DFT results

[r2SCAN+rVV10] LiRb2SbCl6 in Fm-3m, #225: pressure coefficient of the band gap dE_g/dP = -24.8 meV/GPa, calculated band gap volume deformation potential = 0.65 eV, calculated direct-gap volume deformation potential aV = -0.50 eV, bulk modulus −V(∂P/∂V) = 26.3 GPa
[r2SCAN] Cu3CaGe in Cmcm, #63: spectral extent of optical hyperbolicity = 0.00 eV, average interband ε₂ between 800 and 2500 nm = 45
[r2SCAN shifted to the HSE06 gap] AgF2 in I4/mcm, #140: ordinary-ray index of refraction at a wavelength of 589 nm = 2.35, nc(589 nm) = 2.51
[r2SCAN] NbIrZnO6 in P4_2nm, #102: minimum iridium–oxygen bond distance d_min = 1.91 Å, minimum niobium–oxygen bond distance d_min = 1.98 Å, minimum zinc–oxygen bond distance d_min = 2.03 Å
[r2SCAN+U+rVV10] FeRaBr4 in I4_122, #98: m*_DOS (electrons) = 12 m_e, conduction-band effective DOS at 300 K = 9.9e+20 cm^-3, energy difference from the first conduction band to the next with the same spin = 0.23 eV, mh = 10 m_e, hole density-of-states effective mass = 9.1 m_e, effective density of states in the valence band at 300 K = 6.8e+20 cm^-3
[r2SCAN] ScRh4Sn6 in I-42m: interband part of Im ε(ω) at a photon energy of 3 eV = 17, interband part of Im ε(ω) at a photon energy of 5 eV = 9.8
[r2SCAN+U] CrAg5Cl8 in Cmmm, #65: splitting between the top valence band and the next same-spin band = 0.00 eV
[r2SCAN] Rh2PdSn4 in C2/m: L* = 78, CIE 1976 a* coordinate = 3, CIELAB b* = 4, chroma in the CIE L*a*b* colour space = 4